Calculated properties

Formula	System	Functional	Remark	¹H Fermi contact coupling [MHz]	¹H anisotropic hyperfine constant b (A∥ = a + 2b) [MHz]	Voronoi spin population of the atom [electrons]
α-aluminum(III) oxide	Hf_Al-Hᵢ, charge +1, spin 1/2, about C1 symmetry, nucleus: H with 2 O at 1.78 to 2.03 Å, 1 Hf at 1.92 Å and 1 Al at 1.93 Å, part of the defect and with the most spin	r2SCAN on HSE06 geometries	this charge is never the stable one	1193	12.9	0.565